First-principles data

At the transition-state theory with Eckart tunneling on PW6B95-D3(BJ)//ωB97X-D3(BJ) level, the gas-phase protolysis Ta(CH3O)3(OH)2 + H2O → Ta(CH3O)2(OH)3 + CH3OH (remark: the same calculation in ωB97M-V missed its lab check on rates; overstated, as the saddle lies below the reactants) shows a log₁₀ of the rate coefficient in cm³ molecule⁻¹ s⁻¹ at 100 °C in the high-pressure limit of -14.1, a log₁₀ of the rate coefficient in cm³ molecule⁻¹ s⁻¹ at 200 °C in the high-pressure limit of -14.1, a log₁₀ of the rate coefficient in cm³ molecule⁻¹ s⁻¹ at 300 °C in the high-pressure limit of -14.1 and a log₁₀ of the rate coefficient in cm³ molecule⁻¹ s⁻¹ at 400 °C in the high-pressure limit of -14.0. According to transition-state theory with Eckart tunneling on r2SCAN-D4//ωB97X-D3(BJ), the gas-phase insertion reaction of SiHCl with SiH(CH$_{3}$)$_{3}$ giving CH$_{3}$SiH(CH$_{3}$)SiHClCH$_{3}$ (remark: the same calculation in ωB97M-V missed its lab check on rates; may be far slower at low pressure) has a log₁₀ of the rate coefficient in cm³ molecule⁻¹ s⁻¹ at 100 °C in the high-pressure limit of -21.4, a log₁₀ of the rate coefficient in cm³ molecule⁻¹ s⁻¹ at 200 °C in the high-pressure limit of -20.0, a log₁₀ of the rate coefficient in cm³ molecule⁻¹ s⁻¹ at 300 °C in the high-pressure limit of -19.1 and a log₁₀ of the rate coefficient in cm³ molecule⁻¹ s⁻¹ at 400 °C in the high-pressure limit of -18.4. According to transition-state theory with Eckart tunneling on PBE0-D3(BJ)//ωB97X-D3(BJ), Rh(acac) + H$_{2}$S → RhH(acac)(SH) (oxidative addition, gas phase) (acac: acetylacetonate) (remark: the same calculation in ωB97M-V missed its lab check on rates; in ωB97M-V at 300 °C it's limited by collisions, so only an upper bound; a ground state's spin is unsure; needs a change of spin, so may be far slower; overstated, as the saddle lies below the reactants; may be far slower at low pressure) has a singlet-channel log₁₀[k$_{∞}$(100 °C)/(cm³ molecule⁻¹ s⁻¹)] of -9.4, a singlet-channel log₁₀[k$_{∞}$(200 °C)/(cm³ molecule⁻¹ s⁻¹)] of -9.3, a singlet-channel log₁₀[k$_{∞}$(300 °C)/(cm³ molecule⁻¹ s⁻¹)] of -9.3 and a singlet-channel log₁₀[k$_{∞}$(400 °C)/(cm³ molecule⁻¹ s⁻¹)] of -9.3. According to transition-state theory with Eckart tunneling on PBE0-D3(BJ)//ωB97X-D3(BJ), the exchange reaction TaHBr$_{4}$(g) + SiH$_{4}$(g) → TaH$_{2}$Br$_{3}$(g) + SiH$_{3}$Br(g) (remark: not checked against measurements) has a log₁₀ of the rate coefficient in cm³ molecule⁻¹ s⁻¹ at 100 °C in the high-pressure limit of -24.5, a log₁₀ of the rate coefficient in cm³ molecule⁻¹ s⁻¹ at 200 °C in the high-pressure limit of -22.2, a log₁₀ of the rate coefficient in cm³ molecule⁻¹ s⁻¹ at 300 °C in the high-pressure limit of -20.7 and a log₁₀ of the rate coefficient in cm³ molecule⁻¹ s⁻¹ at 400 °C in the high-pressure limit of -19.6. At the transition-state theory with Eckart tunneling on PBE0-D3(BJ)//ωB97X-D3(BJ) level, InF$_{3}$ + SiH$_{2}$Cl$_{2}$ → In(SiHCl$_{2}$)F$_{2}$ + HF (silylation, gas phase) (remark: not checked against measurements) shows a log₁₀ of the rate coefficient in cm³ molecule⁻¹ s⁻¹ at 100 °C in the high-pressure limit of -24.2, a log₁₀ of the rate coefficient in cm³ molecule⁻¹ s⁻¹ at 200 °C in the high-pressure limit of -22.0, a log₁₀ of the rate coefficient in cm³ molecule⁻¹ s⁻¹ at 300 °C in the high-pressure limit of -20.6 and a log₁₀ of the rate coefficient in cm³ molecule⁻¹ s⁻¹ at 400 °C in the high-pressure limit of -19.5. At the transition-state theory with Eckart tunneling on PW6B95-D3(BJ)//ωB97X-D3(BJ) level, the abstraction Sn(CH$_{3}$)$_{4}$(g) + NH$_{2}$(g) → Sn(CH$_{2}$)(CH$_{3}$)$_{3}$(g) + NH$_{3}$(g) shows a log₁₀ of the rate coefficient in cm³ molecule⁻¹ s⁻¹ at 100 °C in the high-pressure limit of -15.4, a log₁₀ of the rate coefficient in cm³ molecule⁻¹ s⁻¹ at 200 °C in the high-pressure limit of -14.9, a log₁₀ of the rate coefficient in cm³ molecule⁻¹ s⁻¹ at 300 °C in the high-pressure limit of -14.5 and a log₁₀ of the rate coefficient in cm³ molecule⁻¹ s⁻¹ at 400 °C in the high-pressure limit of -14.2. According to transition-state theory with Eckart tunneling on r2SCAN-D4//ωB97X-D3(BJ), the gas-phase ligand exchange NiCl2 + Si(CH3)3(N(CH3)2) → Ni(N(CH3)2)Cl + SiCl(CH3)3 (remark: not checked against measurements; the pair may be trapped as a complex) has a log₁₀ of the rate coefficient in cm³ molecule⁻¹ s⁻¹ at 100 °C in the high-pressure limit of -17.9, a log₁₀ of the rate coefficient in cm³ molecule⁻¹ s⁻¹ at 200 °C in the high-pressure limit of -17.3, a log₁₀ of the rate coefficient in cm³ molecule⁻¹ s⁻¹ at 300 °C in the high-pressure limit of -16.9 and a log₁₀ of the rate coefficient in cm³ molecule⁻¹ s⁻¹ at 400 °C in the high-pressure limit of -16.6. At the transition-state theory with Eckart tunneling on r2SCAN-D4//ωB97X-D3(BJ) level, the exchange reaction WO(C$_{2}$H$_{5}$)F$_{3}$(g) + Zn(C$_{2}$H$_{5}$)$_{2}$(g) → WO(C$_{2}$H$_{5}$)$_{2}$F$_{2}$(g) + Zn(C$_{2}$H$_{5}$)F(g) (remark: not checked against measurements; overstated, as the saddle lies below the reactants) shows a log₁₀ of the rate coefficient in cm³ molecule⁻¹ s⁻¹ at 100 °C in the high-pressure limit of -15.5, a log₁₀ of the rate coefficient in cm³ molecule⁻¹ s⁻¹ at 200 °C in the high-pressure limit of -15.7, a log₁₀ of the rate coefficient in cm³ molecule⁻¹ s⁻¹ at 300 °C in the high-pressure limit of -15.8 and a log₁₀ of the rate coefficient in cm³ molecule⁻¹ s⁻¹ at 400 °C in the high-pressure limit of -15.8.